Formula & Space group & Method & Atomic volume [Å³ per atom] \\
\hline
Ag2LiAsTe2Se2 & C2, #5 & PET-OMAD-S (machine-learned potential) & 26.9 \\
SnFBr & P2_1/m, #11 & r²SCAN+rVV10 & 25.3 \\